DFT results

crystal	symmetry	theory	result
In5GaAs5P	Pm	DFT (LDA)	density 5.569 g/cc; average nearest-neighbor distance 2.525 Å; length of lattice vector a 7.271 Å; cell length b 4.191 Å; c 10.27 Å; β (conventional cell) 90.08 degrees
GaO3Sc	R3c	DFT-PBE	density 4.929 g/cc; average nearest-neighbor distance 1.976 Å; average distance from Sc to its 6 nearest neighbors 2.129 Å; average distance from Ga to its 6 nearest neighbors 2.050 Å
AlAs2Ga3PSb	Pm	DFT-PBEsol	density 4.781 g/cc; average nearest-neighbor distance 2.435 Å; length of lattice vector a 5.706 Å; cell length b 4.048 Å; c 8.102 Å; β (conventional cell) 90.07 degrees
S4TaZr	P-3m1	PBE+D3(BJ)	density 5.525 g/cc; average nearest-neighbor distance 2.510 Å; length of lattice vector a 3.480 Å; c 45.89 Å; average distance from Ta to its 6 nearest neighbors 2.494 Å
HfNb3O12Sr4	P-1	DFT-PBEsol	density 6.377 g/cc; average nearest-neighbor distance 2.128 Å; length of lattice vector a 5.669 Å; cell length b 5.672 Å; c 8.095 Å; average distance from Hf to its 6 nearest neighbors 2.060 Å
AlInN2	P4/mmm	DFT-PBEsol	density 6.597 g/cc; average nearest-neighbor distance 2.202 Å; average distance from Al to its 6 nearest neighbors 2.203 Å; average distance from In to its 6 nearest neighbors 2.203 Å
CuMgO4Zn2	Pm	DFT (LDA)	density 5.181 g/cc; average nearest-neighbor distance 1.931 Å; length of lattice vector a 5.087 Å; cell length b 3.199 Å; c 11.13 Å; β (conventional cell) 90.11 degrees
Cl4H8Li3NaO4	C2/m	DFT-PBE	density 1.727 g/cc; average nearest-neighbor distance 1.460 Å; length of lattice vector a 8.190 Å; cell length b 7.846 Å; c 7.715 Å; β (conventional cell) 91.37 degrees